1. β-Ga2O3 (C2/m), C on O's site, on the O site with 3 Ga neighbours at a mean 1.91 Å, net spin 1 μB at charge +3 and 0 μB at charge +2, in a metastable form at charge +2: r²SCAN (remark: it has rearranged away from the named sites; one charge is never the lowest (negative U); a lower electronic state was found; the host also self-traps holes; such barriers missed their lab check, and real ones can be far lower) classical hole-capture energy barrier from the crossing of the configuration-coordinate curves, initial charge +2 0.01 eV, Marcus-theory energy barrier to hole capture, initial charge +2 0.00 eV
2. methylated amorphous SiO2 (a model of SiOCH), with 2.8 Si-CH3 and 1.4 OH per nm², carrying the product of O-H* + Ru(EtCp)2 → O-Ru(EtCp)* + EtCpH, reaction Ru(EtCp)* + H2 → RuH* + EtCpH, 1.45 nm² cell, gas at 10 Pa: transition-state theory on ωB97M-V//r2SCAN+rVV10 (remark: not checked against measurements; a lower path may exist; a spin crossing wasn't calculated; one patch of a glass that a learned potential made; the precursor's own reaction is doubtful; the slab may have a lower form) Arrhenius activation energy at 250 °C, relative to the adsorbed state 2.05 eV, log10 of the rate constant from the adsorbed state in s⁻¹ at 250 °C -6.4, log kb (base 10, backward reaction, s⁻¹) at 250 °C 12.5, log10 of the one-way (forward) rate per site in s⁻¹ at 250 °C, with no reverse reaction -12.7
3. bixbyite In2O3 (Ia-3), interstitial Fe, charge +2, 4 unpaired electrons: HSE06 (partly with r2SCAN force constants) + T-matrix (remark: not checked against measurements; the defect's scattering is probably a little low; a weak resonance can come from the cell's size; leaves out scattering by the defect's spin or reorientation; rough, as an atom is too loosely held to be harmonic; rough, as it relaxed to another structure than r2SCAN's; that move may be an artifact of one k-point) resonance frequency for phonon scattering 1.2 THz
4. Ti(N(CH3)2)2Cl2 adsorbed on Al-terminated γ-TiAl(110): rev-vdW-DF2 (remark: this method missed its lab check on binding energies) ΔG_ads (harmonic approximation, 200 °C, 10 Pa) -0.54 eV, ΔG_ads (harmonic approximation, 300 °C, 10 Pa) -0.18 eV, ΔG_ads (harmonic approximation, 400 °C, 10 Pa) 0.18 eV
5. the gas-phase dissociative electron attachment e⁻ + AlH(NEtMe) → AlH + NEtMe⁻: CCSD(T)//ωB97X-D3(BJ) (remark: not checked against measurements) thermodynamic threshold energy at 0 K 1.84 eV
6. interstitial O at the coincidence interface of NiAl(110) with bcc Ta(110), one solute atom per 0.70 nm², matched at 2:3 surface cells, rotated by 0°, Ta strained by 0.1% and 0.1%: r²SCAN (remark: not checked against measurements; an idealized interface, with no sites tried inside the Ta; the conductor would break within itself first) free-surface segregation energy from an interstitial site in bulk NiAl (negative if bound) (solute on the Ta fracture surface) -4.74 eV
7. reaction 3/2 [RhCl3]2(g) + 17/6 Si3H8(g) → Rh3Si4(s) + 9/2 SiCl2(g) + 34/3 H2(g): CCSD(T) with measured sublimation enthalpies and rev-vdW-DF2's formation energy of the solid ΔH(298 K) of reaction -14.35 eV
8. the gas-phase reaction SiF3(OEt) → SiF3(OH) + C2H4: ωB97M(2)//PBE0-D3(BJ) (remark: not checked against measurements) reaction enthalpy ΔHr at T = 298 K 58.8 kJ/mol